Ga$_{2}$PSb in Cm by DFT-r2SCAN → average distance from Sb to its 4 nearest neighbors 2.600 Å